| Formula | Space group | System | Functional | Remark | Result |
|---|---|---|---|---|---|
| Y5ScN6 | #12 | self-trapped electron | DFT (r2SCAN) | no self-trapped carrier was found | polaron self-trapping energy 0.00 eV |
| Sr2ScIrO6 | #12 | (2 0 -1) surface plane, terminated by half a layer of Sc over 2 O | DFT (r2SCAN) | - | μ_loc (topmost Ir atoms) 0.73 μ_B |
| PrPtAl | #62 | (1 0 1) surface plane, terminated by Pr over Pt | DFT (r2SCAN) | - | WF 2.67 eV |
| LiAlSi2O6 | #15 | (1 1 -1) surface plane, terminated by Li over O, from the bulk band edges | DFT (r2SCAN) | - | electron affinity χ 1.63 eV |
| Cu2HgSiTe2Se2 | #5 | vacancy on the Hg sublattice, Δμ at the growth limit of lowest defect ΔH_f | r2SCAN+rVV10 with HSE06 band edges | further charges may be stable | defect formation energy E^f for a mid-gap Fermi level 0.63 eV |
| HfZrO4 | #7 | Al-on-Hf substitution neighboring a Sr-on-Hf substitution, long-range-ordered alloy | hybrid DFT (HSE06) | the host may rearrange around Al_Hf–Sr_Hf(-1) | (3-/-) CTL above the VBM 1.87 eV; (3-/-) CTL below the CBM 3.72 eV |
| DyMoO4Cl | #12 | vacancy on the Dy sublattice | r2SCAN with HSE06 band edges | - | number of unpaired electrons outside 4f shells in charge state +1 0.00; number of unpaired electrons outside 4f shells in charge state -1 0.00; number of unpaired electrons outside 4f shells in charge state -2 1; number of unpaired electrons outside 4f shells in charge state -3 0.00 |
| Cd2SnSiP4 | #82 | Li-on-Cd substitution, 2c position, (x, y, z) = (0, 0.5, 0.25), growth chemical potentials minimizing the defect's E_form | r2SCAN with HSE06 band edges | - | defect formation energy E^f for a mid-gap Fermi level 0.29 eV |